Computed values

Crystal  Case  Method  Remark  Result
a free-standing (011) film of 8 cation layers cut from monoclinic (P21/c) Hf0.5Zr0.5O2  Hf and Zr in alternate planes, with 4 H2O taken up on each face per 38 Å² cell  r2SCAN+rVV10  the same calculation in HSE06 missed its lab check; some molecules are loosely bound and turn easily; sensitive to the arrangement of H; the k-mesh can miss a band edge  IP (bulk VBM, higher-vacuum-level side) 5.31 eV; ionisation potential from the bulk valence band maximum at the lower-vacuum-level face 5.26 eV
free-standing cubic (P4̄3m) ZrO₂(111) slab with 5 cation layers  in-plane lattice relaxed, with areas as cut, bare, held to its symmetry  r2SCAN+rVV10  the same calculation in HSE06 missed its lab check; keeps its phase only while its symmetry is held; the k-mesh can miss a band edge  IP (bulk VBM, higher-vacuum-level side) 7.77 eV; ionisation potential from the bulk valence band maximum at the lower-vacuum-level face 7.66 eV
a free-standing (101) film of 8 cation layers cut from tetragonal (P42/nmc) HfO2  indexed on a 3.6 × 3.6 × 5.2 Å cell, in-plane lattice relaxed, with areas as cut, bare  one-shot HSE06 on r2SCAN+rVV10 orbitals and geometries  not checked against measurements; the film left that phase as it relaxed, and what it became depends on the search; the k-mesh can miss a band edge  energy from the valence band maximum to the vacuum level (average of both surfaces) 7.90 eV; E_vac − E_CBM averaged over both faces 1.91 eV; calculated Eg (counting any surface states) 5.99 eV